Simulation summary

- adsorbed O atom on NiAl(110) with mixed Al–Ni termination, O adlayer at 5.7 at./nm² (4 at./cell), energetically preferred site of the most weakly held atom, rest of the layer still on the surface: rev-vdW-DF2 (remark: metastable, as a structure with another adatom moved lies lower) vibrational wavenumber of O in the frozen host (lowest of its three modes) 302 cm^-1, ν_mid(O) (middle of 3 modes, fixed host) 469 cm^-1, frequency ν of the stiffest of the three localized O modes with the host held fixed 636 cm^-1
- adatom of oxygen on the (111)-oriented rhodium surface, O adlayer at 5.3 at./nm² (3 at./cell), energetically preferred site of the most weakly held atom, rest of the layer still on the surface: rev-vdW-DF2 vibrational wavenumber of O in the frozen host (lowest of its three modes) 341 cm^-1, ν_mid(O) (middle of 3 modes, fixed host) 342 cm^-1, frequency ν of the stiffest of the three localized O modes with the host held fixed 504 cm^-1
- the transition state for diffusion of O into the Si-terminated tetragonal MoSi2(112) surface, 1.2 O atoms/nm², between its most stable site up to 2.15 Å deep and that 2.15 to 4.3 Å deep: rev-vdW-DF2 lower of the two O vibrational frequencies perpendicular to the path (host atoms fixed) 412 cm^-1, frequency ν of the stiffer of the two O vibrations perpendicular to the diffusion path, host held fixed 578 cm^-1
- atomic O on the Si-terminated C54-TiSi2(111) surface, axes a < b < c, 1.5 O atoms/nm², most stable site: rev-vdW-DF2 (remark: the clean surface is partly reconstructed) vibrational wavenumber of O in the frozen host (lowest of its three modes) 164 cm^-1, ν_mid(O) (middle of 3 modes, fixed host) 442 cm^-1, frequency ν of the stiffest of the three localized O modes with the host held fixed 667 cm^-1
- O incorporated interstitially just under the mixed Ni–Si termination of NiSi(111), axes b < a < c, the most weakly bound atom of an adsorbed layer of 5.2 O atoms/nm² (4 per cell), with the others left on the surface, most stable site up to 2.15 Å deep: rev-vdW-DF2 (remark: the layer reconstructs the surface, and other reconstructions may be lower) vibrational wavenumber of O in the frozen host (lowest of its three modes) 452 cm^-1, ν_mid(O) (middle of 3 modes, fixed host) 483 cm^-1, frequency ν of the stiffest of the three localized O modes with the host held fixed 631 cm^-1
- an extra O atom in amorphous Ru37Ta37N26, in one cell, at the most stable site, with nearby atoms Ta 1.98, Ta 2.03, Ta 2.03, Ru 2.13 Å away: r²SCAN (remark: a learned potential made the glass) vibrational frequency ν_min of O (lowest of 3 modes, fixed host) 374 cm^-1, ν_2 of O (fixed host, ν_1 ≤ ν_2 ≤ ν_3) 547 cm^-1, frequency of the highest of three localized O vibrations with the host held fixed 679 cm^-1
- subsurface interstitial O under the Cu(111) surface, the most weakly bound atom of an adsorbed layer of 5.9 O atoms/nm² (3 per cell), with the others left on the surface, most stable site up to 2.15 Å deep: rev-vdW-DF2 (remark: a host atom moved far off its site) vibrational wavenumber of O in the frozen host (lowest of its three modes) 202 cm^-1, ν_mid(O) (middle of 3 modes, fixed host) 317 cm^-1, frequency ν of the stiffest of the three localized O modes with the host held fixed 369 cm^-1
- subsurface interstitial O under the ferromagnetic Co(0001) surface, O areal density 2.1 nm⁻², energetically preferred site between 2.15 and 4.3 Å deep: rev-vdW-DF2 vibrational wavenumber of O in the frozen host (lowest of its three modes) 484 cm^-1, ν_mid(O) (middle of 3 modes, fixed host) 492 cm^-1, frequency ν of the stiffest of the three localized O modes with the host held fixed 496 cm^-1
- adsorbed O atom on CoAl(110) with mixed Al–Co termination, O adlayer at 10.3 at./nm² (7 at./cell), energetically preferred site of the most weakly held atom, rest of the layer still on the surface: rev-vdW-DF2 (remark: magnetic, but relaxed without spin) vibrational wavenumber of O in the frozen host (lowest of its three modes) 268 cm^-1, ν_mid(O) (middle of 3 modes, fixed host) 488 cm^-1, frequency ν of the stiffest of the three localized O modes with the host held fixed 597 cm^-1
- adatom of oxygen on the (111)-oriented aluminum surface, oxygen in the energetically favored site, area density 2.0 nm⁻²: rev-vdW-DF2 vibrational wavenumber of O in the frozen host (lowest of its three modes) 375 cm^-1, ν_mid(O) (middle of 3 modes, fixed host) 425 cm^-1, frequency ν of the stiffest of the three localized O modes with the host held fixed 435 cm^-1
- O at a subsurface interstitial site of Nb(110), O areal density 1.6 nm⁻², energetically preferred site between 2.15 and 4.3 Å deep: rev-vdW-DF2 vibrational wavenumber of O in the frozen host (lowest of its three modes) 352 cm^-1, ν_mid(O) (middle of 3 modes, fixed host) 368 cm^-1, frequency ν of the stiffest of the three localized O modes with the host held fixed 639 cm^-1
- an extra O atom in amorphous WN, in one cell, at the highest saddle of the easiest endless path, with nearby atoms W 2.02, W 2.10, W 2.16, W 2.28 Å away: r²SCAN (remark: a learned potential made the glass; no mode is imaginary here, as the unstable one also moves the host) vibrational frequency ν_min of O (lowest of 3 modes, fixed host) 394 cm^-1, ν_2 of O (fixed host, ν_1 ≤ ν_2 ≤ ν_3) 510 cm^-1, frequency of the highest of three localized O vibrations with the host held fixed 570 cm^-1
- subsurface O interstitial at the Si-terminated CoSi2(111) surface, 2 O* per cell, areal density 4.0 nm⁻², weakest-binding one moved to its minimum-energy site in the first 2.58 Å under the surface, other O* staying adsorbed: rev-vdW-DF2 vibrational wavenumber of O in the frozen host (lowest of its three modes) 207 cm^-1, ν_mid(O) (middle of 3 modes, fixed host) 573 cm^-1, frequency ν of the stiffest of the three localized O modes with the host held fixed 665 cm^-1
- adatom of oxygen on the Mo3Si(110) surface terminated by silicon atoms, O adlayer at 4.4 at./nm² (3 at./cell), energetically preferred site of the most weakly held atom, rest of the layer still on the surface: rev-vdW-DF2 vibrational wavenumber of O in the frozen host (lowest of its three modes) 179 cm^-1, ν_mid(O) (middle of 3 modes, fixed host) 415 cm^-1, frequency ν of the stiffest of the three localized O modes with the host held fixed 659 cm^-1
- transition-state structure for O diffusing into TaSi2(10-12) (Si termination), 1.0 O/nm², most stable subsurface site at depth ≤ 2.15 Å ↔ most stable site at depth 2.15–4.3 Å: rev-vdW-DF2 lower of the two O vibrational frequencies perpendicular to the path (host atoms fixed) 540 cm^-1, frequency ν of the stiffer of the two O vibrations perpendicular to the diffusion path, host held fixed 669 cm^-1
- adatom of oxygen on the Al3Ti(110) surface terminated by aluminum atoms, oxygen in the energetically favored site, area density 1.4 nm⁻²: rev-vdW-DF2 vibrational wavenumber of O in the frozen host (lowest of its three modes) 276 cm^-1, ν_mid(O) (middle of 3 modes, fixed host) 422 cm^-1, frequency ν of the stiffest of the three localized O modes with the host held fixed 581 cm^-1